| formula | space group | case | method | remark | result |
|---|---|---|---|---|---|
| MoReS₄ | - | two-dimensional crystal, biaxial strain ε∥ = +1.5% | r²SCAN | - | mean nearest-neighbor separation 2.385 Å; out-of-plane distance between the outermost atoms 3.105 Å; minimum first-shell distance around S 2.372 Å; maximum distance from S to its first-shell neighbors 2.459 Å |
| FeGa6Ge2 | P-62m | on the lattice of FeAl6Ge2 | GGA-PBEsol | - | mean nearest-neighbor separation 2.479 Å; mean first-shell distance ⟨R⟩ for the Ga site 2.682 Å |
| InO₃Si | P-31m, no. 162 | -3% [1-100] uniaxial strain, lateral dimensions fixed | HSE | - | mean nearest-neighbor separation 1.746 Å; minimum first-shell distance around In 2.129 Å; maximum distance from In to its first-shell neighbors 2.159 Å |
| Hg₃La₂Pt₃ | Amm2, no. 38 | (001) in-plane biaxial strain of -2.4%, no out-of-plane cell relaxation | r²SCAN | - | mean nearest-neighbor separation 2.858 Å; minimum first-shell distance around Pt 2.783 Å; maximum distance from Pt to its first-shell neighbors 3.109 Å |
| NiGeS3 | P-31m | on the lattice of SnGeS3 | r2SCAN+rVV10 | - | mean nearest-neighbor separation 2.366 Å; average Ni-site bond length (6 nearest neighbors) 2.435 Å |
| Cu₂Se₃Si | Cc, no. 9 | (010) in-plane biaxial strain of +2.25%, no out-of-plane cell relaxation | r²SCAN | - | mean nearest-neighbor separation 2.344 Å; minimum first-shell distance around Si 2.279 Å; maximum distance from Si to its first-shell neighbors 2.452 Å |
| Co₂Ge₃Zr | I4/mmm, no. 139 | (001) in-plane biaxial strain of -3%, no out-of-plane cell relaxation | r²SCAN | - | mean nearest-neighbor separation 2.345 Å; minimum first-shell distance around Co 2.217 Å; maximum distance from Co to its first-shell neighbors 2.305 Å |
| LaPtGaN | P4/nmm | +2.4% uniaxial strain along [100], other dimensions held | r²SCAN | - | mean nearest-neighbor separation 2.181 Å; minimum first-shell distance around Ga 1.943 Å; maximum distance from Ga to its first-shell neighbors 1.943 Å |
| Al₃B₃N₃P₂Sb | P31m, no. 157 | (0001) in-plane biaxial strain of +1.5%, no out-of-plane cell relaxation | HSE | - | mean nearest-neighbor separation 1.807 Å; minimum first-shell distance around B 1.600 Å; maximum distance from B to its first-shell neighbors 1.600 Å |
| BaCuMnTe₃ | P2₁/m, no. 11 | at the lattice parameters of BaCuMnSe₃ | GGA-PBEsol | - | mean nearest-neighbor separation 2.654 Å; mean first-shell distance ⟨R⟩ for the Te site 2.583 Å |
| ZrTi5AlP2 | Amm2 | on the lattice of ZrTi5AlAs2 | r²SCAN | - | mean nearest-neighbor separation 2.630 Å; average P-site bond length (9 nearest neighbors) 2.724 Å |
| AgCuRh₄ | Amm2, no. 38 | at the lattice parameters of Co₄AgCu | r²SCAN | - | mean nearest-neighbor separation 2.542 Å; average Rh-site bond length (12 nearest neighbors) 2.578 Å |
| F₆FeRb | R-3m, no. 166 | up-up-down spin configuration | GGA-PBEsol | - | mean nearest-neighbor separation 1.911 Å |
| Ti3ZrC3 | Cmcm | on the lattice of Ti3VC3 | r²SCAN | - | mean nearest-neighbor separation 2.028 Å; average Zr-site bond length (3 nearest neighbors) 2.137 Å |
| ordered PtSn₀.₅Ge₀.₅Se | P2₁, no. 4 | (001) in-plane biaxial strain of -4.5%, no out-of-plane cell relaxation | HSE | - | mean nearest-neighbor separation 2.450 Å; minimum first-shell distance around Pt 2.429 Å; maximum distance from Pt to its first-shell neighbors 2.578 Å |
| Cu₄In₃Sb₂Sn₃ | R3m, no. 160 | at the lattice parameters of Au₄In₃Sn₃Sb₂ | r²SCAN | - | mean nearest-neighbor separation 2.858 Å; average Cu-site bond length (8 nearest neighbors) 2.905 Å |
| Ag₃Al₂Co₂ | C2/m, no. 12 | (001) in-plane biaxial strain of -2.4%, no out-of-plane cell relaxation | r²SCAN | - | mean nearest-neighbor separation 2.492 Å; minimum first-shell distance around Ag 2.604 Å; maximum distance from Ag to its first-shell neighbors 3.002 Å |
| Mo₃S₂Se₆V | P3m1, no. 156 | at the lattice parameters of Hf₃VS₂Se₆ | rev-vdW-DF2 | - | mean nearest-neighbor separation 2.556 Å; average Mo-site bond length (6 nearest neighbors) 2.591 Å |
| Fe₄Pd | C2/m, no. 12 | at the lattice parameters of PdNi₄ | r²SCAN | - | mean nearest-neighbor separation 2.496 Å; average Fe-site bond length (12 nearest neighbors) 2.534 Å |
| MoSe₂Te₂Zr | P-3m1, no. 164 | at the lattice parameters of HfZrSe₂Te₂ | r2SCAN+rVV10 | - | mean nearest-neighbor separation 2.723 Å; average Mo-site bond length (6 nearest neighbors) 2.716 Å |
| CsCl-type AlPd | - | at the lattice parameters of PdGa | r²SCAN | - | mean nearest-neighbor separation 2.665 Å; average Al-site bond length (8 nearest neighbors) 2.665 Å |
| Fe₈MnPdPt₂ | Amm2, no. 38 | +4.5% shear deformation between [001] and [010] | r²SCAN | not the ground state | mean nearest-neighbor separation 2.544 Å; minimum first-shell distance around Fe 2.513 Å; maximum distance from Fe to its first-shell neighbors 2.840 Å |
| Co7Sn | Fm-3m | on the lattice of Rh7Sn | GGA-PBEsol | - | mean nearest-neighbor separation 2.716 Å; average Co-site bond length (12 nearest neighbors) 2.716 Å |
| CoNiSn₈ | C222, no. 21 | at the lattice parameters of NiAuSn₈ | r²SCAN | - | mean nearest-neighbor separation 2.735 Å; average Co-site bond length (8 nearest neighbors) 2.734 Å |